{"formula": "Ba2SeTe(0 0 1) slab", "sg": "Pmmn, orthorhombic", "case": "9.6 Å thick film", "xc": "r²SCAN", "ionization potential (IP) [eV]": 4.24}
{"formula": "LaAuAsH(11-20) slab", "sg": "P3m1, trigonal", "case": "8.7 Å thick film", "xc": "HSE06", "ionization potential (IP) [eV]": 4.62}
{"formula": "Cu2HgSiS2Se2", "sg": "Fmm2", "case": "(110) surface, 13.9 Å film", "xc": "r²SCAN", "ionization potential (IP) [eV]": 5.59}
{"formula": "InAl3N2P2(11-20) slab", "sg": "P3m1, trigonal", "case": "3.5 Å thick film", "xc": "HSEsol", "ionization potential (IP) [eV]": 6.20}